Computed values

Within r2SCAN, a (100) slab of BiPd₂Ca₂ (≈8-Å-thick layer with the outermost Ca substituted by Ba, indices in the ordered crystal's lattice basis) (remark: doubtful) is found to have an average DOS within approximately ±0.2 eV of the Fermi level of 0.365 states/eV per atom.

The (10-11) surface of ScHf2Zr4 [R-3m] (8.2 Å film) was studied in PBEsol, where its average DOS within approximately ±0.2 eV of the Fermi level equals 1.442 states/eV per atom.

Within PBEsol, the (110) surface of tetragonal Ga₂ZrHf [I4₁md] (5.4 Å thin film) is found to have an average DOS within approximately ±0.2 eV of the Fermi level of 0.794 states/eV per atom.

rhombohedral tin sesquiselenide (Sn₂Se₃) [R3̄m] was studied in LDA, where its average DOS within approximately ±0.2 eV of the Fermi level equals 0.397 states/eV per atom.